DFT results

At the CHGNet 0.3.0 (machine-learned potential) level, AgBiSeTe [R3m, rhombohedral] (ε_biax = -2.4% in the (11-20) plane) shows an energy relative to the unstrained cell of 0.224 meV/atom and a mean in-plane stress, positive in tension of -0.002 GPa. According to MACE-MPA-0+D3(BJ) (machine-learned potential), In2CrO6 [P-31m, trigonal] (under uniaxial strain of -1.5% in the [0001] direction) has an energy relative to the unstrained cell of 1.112 meV/atom and a uniaxial stress, positive in tension of -1.946 GPa. According to rigid-ion Morse (force field), cubic barium metatitanate [Pm-3m, cubic] (ε_biax = +1% in the (001) plane) has an energy relative to the unstrained cell of 1.610 meV/atom and a mean in-plane stress, positive in tension of 1.985 GPa. According to GFN1-xTB (tight binding), In3Ga2AlN6 [Cm] (+2.4% shear strain between [001] and [010]) has an energy relative to the unstrained cell of 0.940 meV/atom and a shear stress of 0.847 GPa. At the DFT (PBE) level, In2GaAlO6 [P-6m2, hexagonal] (+2% (0001) biaxial strain, out-of-plane dimension fixed) shows an energy relative to the unstrained cell of 11.13 meV/atom and a mean in-plane stress, positive in tension of 7.289 GPa. At the MACE-MPA-0 (machine-learned potential) level, a sheet of TaInPCl (+1.5% biaxial strain in its plane) shows an energy relative to the unstrained cell of 4.111 meV/atom and a mean in-plane stress, positive in tension of 1.744 N/m. According to CHGNet 0.3.0 (machine-learned potential), TbRhSi3 [I4mm, tetragonal] (+1.5% (001) biaxial strain, out-of-plane dimension fixed) has an energy relative to the unstrained cell of 5.874 meV/atom and a mean in-plane stress, positive in tension of 3.512 GPa. According to MEAM (force field), 24R-carborundum (ε_biax = +2.4% in the (10-10) plane) has an energy relative to the unstrained cell of 16.99 meV/atom and a mean in-plane stress, positive in tension of 10.66 GPa. According to DFT (PBEsol), sodium lanthanum titanate [P4/mmm, tetragonal] (under uniaxial strain of +0.8% in the [110] direction) has an energy relative to the unstrained cell of 0.524 meV/atom and a uniaxial stress, positive in tension of 2.033 GPa. At the rev-vdW-DF2 level, Sn2Ge2SSe3 [Pm, monoclinic] (ε_biax = -1% in the (001) plane) shows an energy relative to the unstrained cell of 1.497 meV/atom and a mean in-plane stress, positive in tension of -0.898 GPa. At the optB86b-vdW level, BaHg [Pm-3m, cubic] (ε_biax = +2% in the (001) plane) (remark: doubtful) shows an energy relative to the unstrained cell of 4.415 meV/atom. According to MACE-MPA-0 (machine-learned potential), Ge3Si3N8 [Pm, monoclinic] (under uniaxial strain of -1% in the [001] direction) has an energy relative to the unstrained cell of 0.890 meV/atom and a uniaxial stress, positive in tension of -2.440 GPa.